| compound | theory | remark | result |
|---|---|---|---|
| O vacancy capturing one H in amorphous Ga-Zn-O (Ga:Zn = 1:5) | HISS | a learned potential made the glass; not checked against measurements; leaves out levels buried in the valence band; some of its traps are shallow in r2SCAN, and may ionise in a larger cell | site-to-site standard deviation of the filled Kohn-Sham defect level, q = -1 0.55 eV |
| oxygen vacancy occupied by one hydrogen atom in low-density amorphous InGaZnO4 (ρ = 5.53 g/cm³) | DD-PBE0 | a learned potential made the glass; not checked against measurements; leaves out levels buried in the valence band; some of its traps are shallow in r2SCAN, and may ionise in a larger cell | site-to-site standard deviation of the filled Kohn-Sham defect level, q = -1 0.43 eV |
| a-In-Ga-O (In:Ga = 1:2) containing an H_i defect | r2SCAN | a learned potential made the glass; not checked against measurements; leaves out levels buried in the valence band; some of its traps are shallow in r2SCAN, and may ionise in a larger cell | standard deviation over sites of the filled Kohn-Sham defect level (charge -1, as a hydroxyl beside two trapped electrons) 0.33 eV |